Calculated properties

r2SCAN predicts that the 90° Shockley partial in GaAs (F-43m) (Burgers vector 1/6⟨112⟩, line along ⟨110⟩, glide plane (111), core structure: glide set, with the double-period reconstruction, dipole array with cores 20 Å apart) (remark: not checked against measurements) has a d_min(Ga-As) at the Ga core of 2.40 angstrom, a max. Ga-As bond length, Ga core of 2.60 angstrom and a Ga-Ga bond length at the Ga core of 2.47 angstrom.